Calculated properties

| Compound | Symmetry | System | Method | Calculated energy band gap [eV] | measured |
|---|---|---|---|---|---|
| Na10CaIn8TiS20 | P2 | - | DFT-HSE06 | 2.37 | - |
| BiAl₂O₅ | P4/mmm, No. 123 | - | r2SCAN+rVV10 | 0.00 | - |
| Mg₂Sc₂Se₅ | P1̄, No. 2 | - | r2SCAN+rVV10 | 1.57 | - |
| BaTiP₂ | P3̄m1, No. 164 | - | DFT-r2SCAN | 0.00 | - |
| Rb₆Ba₁₄P₆SI₁₄ | P3̄, No. 147 | - | DFT-HSE06 | 2.22 | - |
| PbMoO4 | P-1 | - | DFT-r2SCAN | 2.22 | - |
| GaRuO₄ | I4₁md, No. 109 | - | DFT-HSE06 | 1.48 | - |
| In₆As₁₀O₂₃ | Cm, No. 8 | - | DFT-HSE06 | 2.38 | - |
| Ga₃Bi₅ | C2/m, No. 12 | spin-restricted | r2SCAN+rVV10 | 0.00 | - |
| GeSeS | P4̄, No. 81 | - | DFT-HSE06 | 2.85 | - |
| Co₃NiPdPtCu₄ | P4/mmm, No. 123 | - | DFT-r2SCAN | 0.00 | - |
| LaF3 | Fm-3m | - | DD-RSH-CAM with spin-orbit coupling | 11.06 | LaF3 (P-3c1): band gap = 10.0 eV (approximate value) |
| NbSn₂ | Fddd, No. 70 | spin-restricted | DFT-r2SCAN | 0.00 | NbSn2 (Fddd): band gap = 0 eV (a metal, no gap) |
| GeO₂ | C2/m, No. 12 | - | DFT-HSE06 | 4.12 | GeO2 (rutile, P42/mnm): band gap = 4.68 eV |
| MnFeIn₂O₆ | Pc, No. 7 | - | DFT-HSE06 | 2.05 | - |
| MgMoO | Ima2, No. 46 | - | DFT-r2SCAN | 0.00 | - |
| CrHfNSe₂ | R3̄m, No. 166 | - | r2SCAN+rVV10 | 0.29 | - |
| RuV₂O₅ | P1̄, No. 2 | - | DFT-HSE06 | 1.04 | - |
| GdCd₄O(BO₃)₃ | Cm, No. 8 | - | DFT-HSE06 | 3.71 | - |
| In₂B₃ | Fm3̄, No. 202 | - | DFT-r2SCAN | 0.00 | - |
| AlTiTaN₄ | C2/m, No. 12 | - | DFT-r2SCAN | 0.45 | - |
| Sr2Ga3Si4 | Ibam | - | DFT-r2SCAN | 0.00 | - |
| Rh₃V₂O₁₀ | P4₂/mnm, No. 136 | - | DFT-HSE06 | 0.00 | - |
| ScTiCo₂Be₁₈Si₄ | I4/mcm, No. 140 | - | DFT-PBEsol | 0.00 | - |